* trigonal CrMoCN(11-20) slab (P3m1), slab thickness = 8.4 Å: vdW-DF-cx (remark: doubtful: it includes the strain energy of another functional's geometry) surface energy 2.99 J/m²
* PdSi (P4/nmm), (101) surface, 11.3 Å film: DFT (LDA) work function 4.93 eV
* hexagonal aluminum monoxycarbide(11-20) slab (P-6m2), slab thickness = 6.9 Å: HSEsol calculated smallest direct gap 3.540 eV
* magnesium sulfide, slab model of the (001) surface, approx. thickness 10 Å, Zn instead of the outermost Mg: DFT-r2SCAN calculated band gap 0.75 eV
* monoclinic CrNbS4 (Cm), nanosheet, 2 ML: DFT-PBE density of states within about 0.2 eV of the Fermi level 0.375 states/eV per atom, spin polarisation near the Fermi level -67.74 %, largest spin moment on one atom 0.914 μB
* monoclinic Au5Ag(110) slab (C2/m), slab thickness = 10.9 Å: MACE-MPA-0 (machine-learned potential) surface energy 0.92 J/m²
* rhombohedral Mg3Al2O6 (R3m): SevenNet-l3i5 (machine-learned potential) shear modulus (Hill average) 53.59 GPa, Young's modulus (Hill average) 144.2 GPa, elastic constant C11 230.0 GPa, elastic constant C12 146.9 GPa, elastic constant C13 91.97 GPa, elastic constant C33 276.3 GPa
* t-zirconium dioxide(100) slab, slab thickness = 3.6 Å: DFT-HSE06 electron affinity 2.10 eV [lab value: ZrO2 (phase not stated): electron affinity = 2.4 eV]
* MoVS4 (P-6m2): DFT (LDA) density of states within about 0.4 eV of the Fermi level 0.365 states/eV per atom, spin polarisation near the Fermi level -9.95 %, largest spin moment on one atom 0.512 μB
* 2H-tin disulfide, nanosheet, 4 ML: PBE+D3(BJ) electron affinity 5.22 eV [lab value: SnS2 (P-3m1): electron affinity = 4.2 eV]
* monoclinic NbVO5(010) slab (Cm), slab thickness = 3.7 Å: DFT-HSE06 ionization potential 7.89 eV
* NiAgCu2Al2 (P4mm), Au substituting for Ni, 1 in 4: PET-OMat-S (machine-learned potential) substitution energy 0.39 eV